Q: What does r²SCAN+D3(BJ) give for a S$_\text{Te}$ center (next to 3 Ta) in TaWSe$_2$Te$_2$ [P3m1, trigonal] (on 1 of 8 sublattice sites) (remark: doubtful)?
A: The N(E) within ~0.4 eV of E$_F$ is 0.334 states/eV per atom.

Task: estimate the MS2 result for a Ga$_\text{Pb}$ center (8-fold site) in shandite-type Ni$_3$Pb$_2$Se$_2$ [R$\bar{3}$m, rhombohedral] (doped with 25% gallium) (remark: doubtful).
Answer: N(E) within ~0.4 eV of E$_F$ 0.431 states/eV per atom, spin polarization near E$_F$ -32.98 %, net spin magnetisation per cell 1.981 Bohr magnetons and maximum site-projected spin moment 0.457 Bohr magnetons

Q: What does GGA-PBEsol give for Fe substituting for Ru in Ru2P [Fm-3m] (1 in 16)?
A: The N(E) within ~0.4 eV of E$_F$ is 1.055 states/eV per atom, the spin polarization near E$_F$ is -3.00 %, the net spin magnetisation per cell is 2.675 Bohr magnetons and the maximum site-projected spin moment is 2.233 Bohr magnetons.

Q: What does LDA give for PbGe [F$\bar{4}$3m, cubic]?
A: The N(E) within ~0.4 eV of E$_F$ is 0.172 states/eV per atom and the maximum phonon frequency at Γ (simulation cell) is 188.0 1/cm.